Computed values

[DFT (PBE)] tetragonal MgZnO₂ [P4/mmm], under uniaxial strain of -2.4% in the [110] direction: static dielectric constant ε0 = 18.3
[DFT (PBEsol)] cubic Pd₂Si [Fm3̄m]: enthalpy of formation = -0.66 eV/atom; vs experiment: Pd2Si (P-62m): formation enthalpy = -240 kJ/mol (298 K)
[GW (G0W0 from PBEsol)] chalcopyrite NaPN₂, -0.8% biaxial strain parallel to (001): calculated Eg = 6.51 eV
[PW91] cubic NiSi₂ [Fm3̄m], -2% biaxial strain parallel to (111): calculated Eg = 0.00 eV
[DFT (PBE)] trigonal NbSi₅C₃Ge₃ [P3m1]: volume per atom = 16.1 Å³/atom
[PBE+D3(BJ)] hexagonal NbMoS₄ [P6̄m2], under uniaxial strain of -1.5% in the [112̄0] direction: near-Fermi-level density of states (DOS, window half-width ≈ 0.2 eV) = 0.424 states/eV per atom, strain energy = 2.514 meV atom⁻¹, uniaxial tensile stress (negative in compression) = -2.901 GPa
[GFN1-xTB (tight binding)] orthorhombic Ga₅P₂As₃ [Imm2], under uniaxial strain of +2% in the [010] direction: strain energy = 2.504 meV atom⁻¹, uniaxial tensile stress (negative in compression) = 1.694 GPa
[PW91] rhombohedral PbSiGe₂ [R3m]: near-Fermi-level density of states (DOS, window half-width ≈ 0.2 eV) = 0.160 states/eV per atom, mean Fermi speed = 6.083 10⁵ m/s